Simulation summary

With N12, we obtain for Ca4HgPb2 (space group R-3m, #166) a modulus of rigidity (Hill average) of 19.47 GPa, a VRH-averaged elastic modulus E of 48.23 GPa, a stiffness matrix element C11 of 59.86 GPa, a stiffness matrix element C12 of 17.81 GPa, a stiffness matrix element C13 of 15.51 GPa and a stiffness matrix element C33 of 59.43 GPa.
With MACE-MPA-0 (machine-learned potential), we obtain for BaOsGeO6 (space group P-31m, #162) a modulus of rigidity (Hill average) of 23.33 GPa, a VRH-averaged elastic modulus E of 61.17 GPa, a maximum zone-centre vibrational frequency of the computational cell of 621.2 cm^-1, an E − E(P312 ordering) of 114.0 meV atom⁻¹, a Poisson's ratio from the Hill-averaged bulk and shear moduli of 0.311 and a longitudinal sound velocity v_l (polycrystalline) of 3.783 km/s.